Computed values

According to scalar-relativistic r2SCAN, an isolated neutral Sb–Bi atom pair (lowest electronic state found, the interaction energy over the bare nuclei's repulsion) (remark: not checked against measurements; lacks spin-orbit coupling, which matters here) has a screening function (1.2 Å apart) of 0.00307, a screening function (1.3 Å apart) of 0.00218, a screening function (1.4 Å apart) of 0.00155, a screening function (1.5 Å apart) of 0.00110, a screening function (1.6 Å apart) of 0.000767 and a screening function (1.8 Å apart) of 0.000339.